DFT results

MgK2SiTeSe3 in No. 8, fixed MgTl2SiTeSe3 cell by HSE06 -> onset of strong absorption (10 per μm) 3.962 eV, reflectance at 589 nm 17.83 %, refractive index at 589 nm 2.462, extinction coefficient at 589 nm 0.000, refractive index at 193 nm 2.404, extinction coefficient at 193 nm 1.869
YBiC3N6 in No. 8 by TASK -> onset of strong absorption (10 per μm) 3.368 eV, reflectance at 589 nm 16.26 %, refractive index at 589 nm 2.352, extinction coefficient at 589 nm 0.000, refractive index at 193 nm 1.863, extinction coefficient at 193 nm 1.209
4H-zinc sulfide, (11-20) plane strained biaxially by +1% by GW (G₀W₀@r²SCAN) -> onset of strong absorption (10 per μm) 4.727 eV, reflectance at 589 nm 16.11 %, refractive index at 589 nm 2.341, extinction coefficient at 589 nm 0.000, refractive index at 193 nm 3.073, extinction coefficient at 193 nm 1.251 [experiment: unstrained ZnS (zincblende, F-43m): refractive index = 2.25 (at 10600 nm)]
chalcopyrite ZnSnP2 in I-42d, -1% biaxial strain in the (001) plane by r²SCAN -> onset of strong absorption (10 per μm) 2.183 eV, reflectance at 589 nm 36.48 %, refractive index at 589 nm 4.019, extinction coefficient at 589 nm 0.339, refractive index at 193 nm 1.414, extinction coefficient at 193 nm 2.549
antimony selenobromide in No. 156 by r²SCAN+D3(BJ) -> onset of strong absorption (10 per μm) 2.022 eV, reflectance at 589 nm 36.42 %, refractive index at 589 nm 3.962, extinction coefficient at 589 nm 0.555, refractive index at 193 nm 0.847, extinction coefficient at 193 nm 1.738
HfZrI4Cl2 in No. 5, under biaxial strain of +2% in the (001) plane, other dimensions fixed by r²SCAN+D3(BJ) (remark: doubtful) -> onset of strong absorption (10 per μm) 0.551 eV
Mg3GeS2Se2 in No. 65 by GGA-PBEsol -> onset of strong absorption (10 per μm) 2.249 eV, reflectance at 589 nm 36.13 %, refractive index at 589 nm 4.004, extinction coefficient at 589 nm 0.195, refractive index at 193 nm 1.978, extinction coefficient at 193 nm 2.138
Zn5HgSe6 in No. 1 by AK13 -> onset of strong absorption (10 per μm) 2.553 eV, reflectance at 589 nm 27.59 %, refractive index at 589 nm 3.205, extinction coefficient at 589 nm 0.155, refractive index at 193 nm 2.204, extinction coefficient at 193 nm 1.846